the reaction CH3O* → CH3* + O* on Rh(100) / optB88-vdW//rev-vdW-DF2 (remark: the same calculation in rev-vdW-DF2 missed its lab check) / ETS − EIS, with the adsorbed reactant as initial state: 1.48 eV
HCOOH* decomposition to HCOO* + H* over Ir(211) in the presence of coadsorbed ethylcyclopentadienyl (EtCp) at 1.6 nm⁻², 1.82 nm² of surface per periodic cell / rev-vdW-DF2 (remark: this method missed its lab check on clean surfaces' barriers) / ETS − EIS, with the adsorbed reactant as initial state: 0.11 eV / reverse activation energy relative to the separately adsorbed products: 1.32 eV